Computed values

α-quartz SiO2, Hf_Si-P_Si associate, charge 0, spin 1/2, about C1 symmetry, nucleus: P with 4 O at 1.58 to 1.73 Å, part of the defect and with the most spin / HSE06 (remark: this charge is never the stable one) / Voronoi spin population of the atom 0.549 electrons / net s-electron spin within the atom's projector augmented-wave sphere 0.154 electrons / site-projected net spin of p character (PAW sphere) 0.190 electrons / d-orbital spin population in the atom's PAW sphere 0.040 electrons
cubic Y2O3 (Ia-3), Al on Y's site next to Ge on Y's site, charge 0, spin 1/2, on the Y site with 6 O at a mean 2.28 Å and the Y site with 6 O at a mean 2.28 Å, about C1 symmetry, nucleus: Y with 6 O at 2.25 to 2.37 Å, 3.79 Å from the atom with the most spin / r²SCAN on HSE06 geometries (remark: this charge is never the stable one) / Voronoi spin population of the atom 0.007 electrons
baddeleyite (ZrO2), Nb_Zr-H_i associate, charge +1, spin 1/2, about C1 symmetry, nucleus: Nb with 7 O at 2.05 to 2.21 Å and 1 H at 2.34 Å, part of the defect and with the most spin / HSE06 / Voronoi spin population of the atom 0.759 electrons / net s-electron spin within the atom's projector augmented-wave sphere 0.005 electrons / site-projected net spin of p character (PAW sphere) 0.007 electrons / d-orbital spin population in the atom's PAW sphere 0.745 electrons
cassiterite (SnO2), Sb_Sn-V_Sn associate, charge -2, spin 1/2, about C1 symmetry, nucleus: Sn with 6 O at 2.02 to 2.08 Å, 2.06 Å from the atom with the most spin / PBEsol on HSE06 geometries (remark: not fully relaxed) / Voronoi spin population of the atom -0.006 electrons
zincblende InP (F-43m, #216), Pt_In center, charge +1, spin 1, about Cs symmetry, nucleus: P with 1 Pt at 2.32 Å and 3 In at 2.61 to 2.64 Å, 2.32 Å from the atom with the most spin / HSE06 (remark: the ground state is unsure) / Voronoi spin population of the atom 0.102 electrons / net s-electron spin within the atom's projector augmented-wave sphere 0.002 electrons / site-projected net spin of p character (PAW sphere) 0.040 electrons / d-orbital spin population in the atom's PAW sphere 0.007 electrons
hexagonal La2O3, Si_La-Sr_La associate, charge +1, spin 1/2, about C1 symmetry, nucleus: La with 7 O at 2.33 to 2.69 Å, 2.61 Å from the atom with the most spin / DD-PBE0 on HSE06 geometries (remark: a lower, rearranged state exists) / Voronoi spin population of the atom 0.014 electrons
diamond cubic Si (Fd-3m), As on Si's site next to Se on Si's site, charge 0, spin 1/2, about C3v symmetry, nucleus: Si with 4 Si at 2.36 Å, 5.81 Å from the atom with the most spin, mean of 6 alike / r²SCAN on HSE06 geometries (remark: probably depends on the cell's size) / Voronoi spin population of the atom 0.008 electrons
HfO2 (Pca21), La on Hf's site next to Mg on Hf's site, charge 0, spin 1/2, about C1 symmetry, nucleus: La with 8 O at 2.19 to 2.99 Å, part of the defect, 4.04 Å from the atom with the most spin / PBEsol on HSE06 geometries (remark: the electron may be partly the host's own) / Voronoi spin population of the atom 0.001 electrons
4H-SiC, Be_Si-Ti_Si associate, 4H polytype, charge 0, spin 1, on the hexagonal site of Si and the quasi-cubic site of Si, about Cs symmetry, nucleus: C with 4 Si at 1.89 to 1.90 Å, 3.01 Å from the atom with the most spin, mean of 2 alike / r²SCAN on HSE06 geometries / Voronoi spin population of the atom 0.072 electrons
wurtzite GaN (P63mc), Ca on Ga's site next to Cd on Ga's site, charge -1, spin 1/2, about Cs symmetry, nucleus: Cd with 4 N at 2.15 to 2.18 Å, part of the defect, 2.18 Å from the atom with the most spin / r²SCAN on HSE06 geometries / Voronoi spin population of the atom 0.022 electrons
anatase TiO2, Cr_Ti center, charge -1, spin 3/2, about D2d symmetry, nucleus: Ti with 6 O at 1.90 to 2.01 Å, 3.01 Å from the atom with the most spin, mean of 4 alike / PBEsol on HSE06 geometries / Voronoi spin population of the atom 0.019 electrons
alpha-Ge, Co_Ge center, at the measured lattice, charge 0, spin 1/2, about C3v symmetry, nucleus: Co with 4 Ge at 2.35 to 2.38 Å, part of the defect and with the most spin / HSE06 (remark: may be spin-contaminated) / Voronoi spin population of the atom 2.160 electrons / net s-electron spin within the atom's projector augmented-wave sphere 0.017 electrons / site-projected net spin of p character (PAW sphere) 0.011 electrons / d-orbital spin population in the atom's PAW sphere 2.039 electrons